First-principles data

crystal & symmetry & system & functional & remark & result \\
\hline
MoPt2-type VNi$_2$(001) surface & - & 11.3 Å thick film & DFT-PBEsol & - & mean NN distance 2.473 Å; film thickness (nucleus to nucleus) 9.903 Å; shortest nearest-neighbor distance 2.470 Å \\
CuAgBr2 & R3m & (11-20) surface, 4.1 Å film & DFT-PBEsol & - & mean NN distance 2.396 Å; film thickness (nucleus to nucleus) 2.689 Å; shortest nearest-neighbor distance 2.333 Å \\
NbReSi4 & C2/m & (100) surface, 7.9 Å film & DFT-PBE & - & mean NN distance 2.549 Å; film thickness (nucleus to nucleus) 6.701 Å; shortest nearest-neighbor distance 2.490 Å \\
HfSn$_4$S$_{10}$ & C2/m & 2D sheet, thickness 1 layer & PBE+D3(BJ) & doubtful: the k-mesh, or the interpolation on it, may be too coarse & mean NN distance 2.565 Å; vertical height h between the lowest and highest atoms 3.020 Å; cell parameter a 3.705 Å; unit cell dimension b 31.52 Å \\
TiCuAl$_4$(100) surface & P4/nmm & 6.0 Å thick film & DFT-PBE & - & mean NN distance 2.532 Å; film thickness (nucleus to nucleus) 5.179 Å; shortest nearest-neighbor distance 2.380 Å \\
nickel disilicide(100) surface & I4/mcm & 5.5 Å thick film & DFT-PBEsol & - & mean NN distance 2.271 Å; film thickness (nucleus to nucleus) 4.176 Å; shortest nearest-neighbor distance 2.266 Å \\
AlCu(11$\bar{2}$0) surface & P$\bar{6}$m2 & 8.3 Å thick film & DFT-PBEsol & - & mean NN distance 2.469 Å; film thickness (nucleus to nucleus) 7.008 Å; shortest nearest-neighbor distance 2.442 Å \\
ordered TaS$_{0.5}$Se$_{1.5}$ & R3m & 2D sheet, 2 layers thick & PBE+D3(BJ) & - & mean NN distance 2.536 Å; vertical height h between the lowest and highest atoms 9.597 Å; average spacing between neighboring layers 6.227 Å \\
ordered Mg$_{0.5}$Hg$_{0.5}$I$_2$ & P2$_1$/m & 2D sheet, 2 layers thick & PBE+D3(BJ) & - & mean NN distance 2.771 Å; vertical height h between the lowest and highest atoms 9.919 Å; average spacing between neighboring layers 6.373 Å \\
LaLuO3 & P3m1 & (11-20) surface, 7.5 Å film & DFT-PBE & - & mean NN distance 2.179 Å; film thickness (nucleus to nucleus) 6.019 Å; shortest nearest-neighbor distance 2.108 Å \\
RuNiSi$_4$(101) surface & P4/mmm & 6.4 Å thick film & DFT-PBE & - & mean NN distance 2.330 Å; film thickness (nucleus to nucleus) 4.511 Å; shortest nearest-neighbor distance 2.273 Å \\
LiBeAs(100) surface & P4/nmm & 14.9 Å thick film & DFT-PBEsol & - & mean NN distance 2.388 Å; film thickness (nucleus to nucleus) 13.18 Å; shortest nearest-neighbor distance 2.181 Å \\
ruthenium(111) surface & Fm$\bar{3}$m & 4.3 Å thick film & DFT-PBEsol & - & mean NN distance 2.518 Å; film thickness (nucleus to nucleus) 1.994 Å; shortest nearest-neighbor distance 2.518 Å \\
Au2AgSn & P-6m2 & (11-20) surface, 6.2 Å film & DFT (LDA) & - & mean NN distance 2.703 Å; film thickness (nucleus to nucleus) 4.207 Å; shortest nearest-neighbor distance 2.684 Å \\
rhombohedral antimony(0001) surface & - & 11.0 Å thick film & DFT-PBEsol & - & mean NN distance 2.912 Å; film thickness (nucleus to nucleus) 8.915 Å; shortest nearest-neighbor distance 2.907 Å \\
Te & - & (0001) film, about 14 Å thick, with Se for the outermost Te & DFT-PBE & doubtful & mean NN distance 2.684 Å; vertical height h between the lowest and highest atoms 10.62 Å; distance from a substituted site to the nearest host atom in the film 2.505 Å \\